gaseous SeH(NMe2), name: (dimethylamido)hydridoselenium | G0W0@ωB97X-D3(BJ)//ωB97X-D3(BJ) (remark: not checked against measurements) | binding energy of occupied level 10 counted down from the HOMO, degenerate levels counted once 22.7 eV | binding energy of occupied level 11 counted down from the HOMO, degenerate levels counted once 23.2 eV | binding energy of occupied level 12 counted down from the HOMO, degenerate levels counted once 28.4 eV